Computed values

With r2SCAN+U+rVV10, we obtain for the rubidium iron chloride Rb3Fe4Cl12 (space group R-3) a site magnetic moment (max.) of 4.01 μB, a saturation magnetisation μ_0M_s of 0.00 T and an energy advantage of parallel spin alignment over the best alternative arrangement of -107 meV per magnetic atom.
With r2SCAN+U, we obtain for MnMo2O4 (space group R-3m) (remark: the magnetic order is undecided) a site magnetic moment (max.) of 4.06 μB, a saturation magnetisation μ_0M_s of 0.27 T and an energy advantage of parallel spin alignment over the best alternative arrangement of -135.3 meV per magnetic atom.